Ba10SrCa6 in C2/m, monoclinic / DFT-r2SCAN / number of 5p electrons per barium atom in filled states 6.0 / band center ε_5p − E_F of occupied Ba states -14.61 eV
Sc3Zr2N4 in C2/m, monoclinic / DFT-r2SCAN / absorption cross section per particle volume (C_abs/V) for a small sphere immersed in water, 400 to 700 nm 26 μm²/μm³ / absorption cross section per particle volume (C_abs/V) for a small sphere immersed in water, 700 to 1350 nm 7.6 μm²/μm³
Sc12Ni6In in Im-3, cubic / DFT-r2SCAN / C11 133 GPa / C12 54.9 GPa / C44 35.6 GPa
Pt2MnIn in I4/mmm / DFT-r2SCAN / number of 5p electrons per indium atom in filled states 2.5 / band center ε_5p − E_F of occupied In states -4.34 eV